Calculated properties

Ta2Zn4N (P3) | r2SCAN | density 10.84 g/cm³ | energy above competing phases 76 meV/atom | cohesive energy 4.19 eV/atom | states at Fermi level 0.28 per eV per atom
Co$_3$RhSi$_2$ (R-3m, rhombohedral) | r2SCAN | density 8.08 g/cm³ | energy above competing phases 16 meV/atom | cohesive energy 5.26 eV/atom | states at Fermi level 0.49 per eV per atom